RbCuSe in P63/mmc / r2SCAN+rVV10 / total magnetic moment per atom 0.0 μB per atom
ZnGaGeN3 in C2221 / HSE / total magnetic moment per atom 0.0 μB per atom
Mg5SiO4 in R-3m / r²SCAN / total magnetic moment per atom 0.0 μB per atom
Y7O6F9 in Pc, no. 7 / r²SCAN / total magnetic moment per atom 0.0 μB per atom
LiAl5S8 in P-4, no. 81 / r²SCAN / total magnetic moment per atom 0.0 μB per atom
Mg2SiSe4 in I-4 / r2SCAN+rVV10 / total magnetic moment per atom 0.0 μB per atom
ScAsS in C2/m, no. 12 / r²SCAN / total magnetic moment per atom 0.0 μB per atom
Cu5Sc3Se7 in P3, no. 143 / r2SCAN+rVV10 / total magnetic moment per atom 0.0 μB per atom
RbHgAlSe3 in P2_1/c, no. 14 / r²SCAN / total magnetic moment per atom 0.0 μB per atom
InMo3Re3Se8 in R3, no. 146 / r2SCAN+rVV10 / total magnetic moment per atom 0.0 μB per atom
FeAu2RhO4 in R-3m, no. 166 / r2SCAN+U / total magnetic moment per atom 0.0 μB per atom
Sc2WC2N in P6_3/mmc, no. 194 / r²SCAN / total magnetic moment per atom 0.0 μB per atom
Ti3N2Cl2 in R-3m, no. 166 / r²SCAN / total magnetic moment per atom 0.0 μB per atom
LiSiB in F-43m, no. 216 / r²SCAN / total magnetic moment per atom 0.0 μB per atom
Tl2InGaTe4 in P4/nbm / r2SCAN+rVV10 / total magnetic moment per atom 0.0 μB per atom
Fe2CoRh in Pmma / r²SCAN / total magnetic moment per atom 2.3 μB per atom
Cs3SrBiZrTe3 in P21/c / r²SCAN / total magnetic moment per atom 0.0 μB per atom
Ba2Fe2SiO7 in Cmm2, no. 35 / r2SCAN+U / total magnetic moment per atom 0.0 μB per atom
AgGaSnSiP4 in Pc / r²SCAN / total magnetic moment per atom 0.0 μB per atom
KAu8Ga14 in P-3m1, no. 164 / r2SCAN+rVV10 / total magnetic moment per atom 0.0 μB per atom
ZnAs in Pbca / r2SCAN+rVV10 / total magnetic moment per atom 0.0 μB per atom
Mg3Te2Se2 in P2_1/c, no. 14 / HSEsol / total magnetic moment per atom 0.0 μB per atom
Be2GeO4 in Cmc2_1, no. 36 / r²SCAN / total magnetic moment per atom 0.0 μB per atom
ScTi3B6 in Amm2, no. 38 / r²SCAN / total magnetic moment per atom 0.0 μB per atom
La6MgIn in P-6m2 / r²SCAN (remark: the magnetic order is undecided) / total magnetic moment per atom 0.1 μB per atom
TlHg2Cl5 in P2_1/m, no. 11 / r2SCAN+rVV10 / total magnetic moment per atom 0.0 μB per atom
CaCeP2 in I4_1/amd, no. 141 / r²SCAN / total magnetic moment per atom 0.0 μB per atom
Na16PtSn4Te12 in I23, no. 197 / HSE / total magnetic moment per atom 0.0 μB per atom
silver sulphide in Pn-3m, no. 224 / r2SCAN+rVV10 / total magnetic moment per atom 0.0 μB per atom
Cd2Ge2AsP3 in P2221 / r²SCAN / total magnetic moment per atom 0.0 μB per atom
TaCrB2 in Amm2, no. 38 / r²SCAN / total magnetic moment per atom 0.0 μB per atom
tribasic sodium phosphate in Pmn2_1, no. 31 / GGA-PBEsol / total magnetic moment per atom 0.0 μB per atom